First-principles data

Within rev-vdW-DF2//r2SCAN+rVV10, the reaction O-H* + HfCl4 → O-HfCl3* + HCl at a full inhibitor layer of (3-aminopropyl)triethoxysilane (bound by APTES + H* → SiC7H18NO2* + C2H6O; 1.4 per nm²), less one molecule per cell, on amorphous SiO₂ surface bearing 4.1 OH groups per nm² (1.45 nm² cell) (remark: not checked against measurements; one patch of a glass that a learned potential made; the slab has a lower form) is found to have a ΔE‡ relative to the separated reactants of -0.71 eV, a ΔE‡ (from the adsorbed state) of 0.77 eV, an E_TS(inhibited) − E_TS(uninhibited), each at its best site of -0.24 eV, a reaction energy from the separated reactants to the adsorbed products of -0.81 eV and an overall reaction energy, separated reactants to separated products of -0.69 eV.